{"formula": "β-MnO2", "sg": "P4_2/mnm", "xc": "r2SCAN+U", "magnetic moment [μB/atom]": 0.0}
{"formula": "monoclinic Li5InS4", "sg": "P2_1/m", "xc": "r2SCANh", "magnetic moment [μB/atom]": 0.0}